LAK on r²SCAN geometries predicts that an O atom (bonded to 1 In, 1 Ga and 1 Zn; to 1 In, 1 Ga and 2 Zn without the defect; 3.49 Å from the defect) at interstitial H (charge +1; as a hydroxyl; nearest metals Zn at 2.3 Å, Ga at 2.5 Å, In at 2.6 Å, Zn at 2.8 Å and In at 2.9 Å) in InGaZnO₄ (amorphous, low density, 5.53 g/cm³) (remark: such values missed their lab check; a learned potential made the glass) has an oxygen-17 quadrupolar coupling C_Q of 4.05 MHz.